## a-Ge–Sb–Se (40 at.% Ge, 17 at.% Sb and 43 at.% Se)
a learned potential results
mass density: 4.940 g cm⁻³
number density: 35.54 atoms/nm³
mean coordination number: 3.09

## a-LaTiTeO$_{x}$ (La:Ti:Te = 34:13:53)
r2SCAN with HSE06's shift results
remark: a learned potential made the glass
calculated optical gap E$_{opt}$ from Tauc extrapolation: 3.87 eV
n(633 nm): 2.074

## a-AlLaHfO$_{x}$ (Al:La:Hf = 41:31:28)
r²SCAN results
remark: a learned potential made the glass
static dielectric constant ε$_{0}$: 16.2

## a-Al-Mg-O-N (cation ratio Al:Mg = 80:20, N/(N+O) = 0.09)
r2SCAN with HSE06's shift results
remark: a learned potential made the glass
calculated optical gap E$_{opt}$ from Tauc extrapolation: 4.69 eV
n(633 nm): 1.700

## a-Si-Al-Zr-O-N (cation ratio Si:Al:Zr = 59:30:11, N/(N+O) = 0.34)
r2SCAN+rVV10 results
remark: a learned potential made the glass
mass density: 3.172 g cm⁻³
Young's modulus: 149 GPa
average cation CN: 4.31
mean bond length: 1.799 angstrom
formation energy: -2.38 eV/atom

## a-Al-Mg-B-O-N (cation ratio Al:Mg:B = 66:29:5, N/(N+O) = 0.08)
r2SCAN with HSE06's shift results
remark: a learned potential made the glass
calculated optical gap E$_{opt}$ from Tauc extrapolation: 4.91 eV
n(633 nm): 1.697

## a-Si$_{0.071}$C$_{0.929}$:H (30 at.% H, 2.087 g/cc)
r2SCAN+rVV10 results
remark: a learned potential made the glass
Young's modulus: 174 GPa
mean coordination number: 3.42
mean bond length: 1.550 angstrom
formation energy: 0.287 eV/atom
mean normal stress (positive in compression): 5.4 GPa

## a-PbGaTeO$_{x}$ (Pb:Ga:Te = 46:40:14)
r2SCAN+rVV10 results
remark: a learned potential made the glass
mass density: 6.799 g cm⁻³
Young's modulus: 40.6 GPa
average cation CN: 4.35
mean bond length: 2.151 angstrom
formation energy: -1.54 eV/atom

## a-Ge–As–Te (36 at.% Ge, 34 at.% As and 30 at.% Te)
r2SCAN with HSE06's shift results
remark: a learned potential made the glass; this method failed a lab check: Tauc gap, between like materials
calculated optical gap E$_{opt}$ from Tauc extrapolation: 0.462 eV

## a-SiN (atomic ratio Si:N = 94:6, 2.281 g/cc)
r2SCAN+rVV10 results
remark: a learned potential made the glass
Young's modulus: 117 GPa
mean bond length: 2.314 angstrom
formation energy: 0.162 eV/atom
mean normal stress (positive in compression): -1.5 GPa

## amorphous indium tin gallium oxide (In$_{0.61}$Sn$_{0.27}$Ga$_{0.12}$O$_{1.635}$)
r²SCAN results
remark: a learned potential made the glass
static dielectric constant ε$_{0}$: 15.2

## a-Ge–Te–S (35 at.% Ge, 15 at.% Te and 50 at.% S)
r2SCAN with HSE06's shift results
remark: a learned potential made the glass; this method failed a lab check: Tauc gap, between like materials
calculated optical gap E$_{opt}$ from Tauc extrapolation: 1.54 eV

## a-Hf-Si-Al-O-N (cation ratio Hf:Si:Al = 86:8:6, N/(N+O) = 0.22)
r2SCAN+rVV10 results
remark: a learned potential made the glass
mass density: 9.031 g cm⁻³
Young's modulus: 159 GPa
average cation CN: 5.94
mean bond length: 2.086 angstrom
formation energy: -3.17 eV/atom

## a-Zr-Sr-Al-La-O-N (cation ratio Zr:Sr:Al:La = 45:33:17:5, N/(N+O) = 0.38)
r2SCAN with HSE06's shift results
remark: a learned potential made the glass
calculated optical gap E$_{opt}$ from Tauc extrapolation: 3.38 eV
n(633 nm): 2.170

## amorphous Nb73Al21Ti6 oxide
r²SCAN results
remark: a learned potential made the glass
static dielectric constant ε$_{0}$: 20.3

## amorphous La45Ti31W24 oxide
r2SCAN+rVV10 results
remark: a learned potential made the glass
mass density: 5.966 g cm⁻³
Young's modulus: 82.6 GPa
average cation CN: 6.43
mean bond length: 2.232 angstrom
formation energy: -3.26 eV/atom

## amorphous aluminum lanthanum oxide (La/(Al+La) = 0.33)
r²SCAN results
remark: a learned potential made the glass
static dielectric constant ε$_{0}$: 15.7

## a-Si–As–Se (36 at.% Si, 28 at.% As and 36 at.% Se)
r²SCAN results
remark: a learned potential made the glass
static dielectric constant ε$_{0}$: 8.78

## a-SiMgZrO$_{x}$ (Si:Mg:Zr = 66:19:15)
r²SCAN results
remark: a learned potential made the glass
static dielectric constant ε$_{0}$: 6.71

## a-Hf-Al-Zr-La-O-N (cation ratio Hf:Al:Zr:La = 42:29:20:9, N/(N+O) = 0.05)
r²SCAN results
remark: a learned potential made the glass
static dielectric constant ε$_{0}$: 18.0

## a-Ge–Te–S (20 at.% Ge, 52 at.% Te and 28 at.% S)
r2SCAN with HSE06's shift results
remark: a learned potential made the glass; this method failed a lab check: Tauc gap, between like materials
calculated optical gap E$_{opt}$ from Tauc extrapolation: 0.892 eV

## a-SbS (atomic ratio Sb:S = 30:70)
r²SCAN results
remark: a learned potential made the glass
static dielectric constant ε$_{0}$: 13.8

## a-SiAlSrYO$_{x}$ (Si:Al:Sr:Y = 41:34:17:8)
r²SCAN results
remark: a learned potential made the glass
calculated band gap including tail states: 4.43 eV

## a-SiAlO$_{x}$ (Si:Al = 80:20)
HSE results
remark: a learned potential made the glass
calculated band gap including tail states: 6.08 eV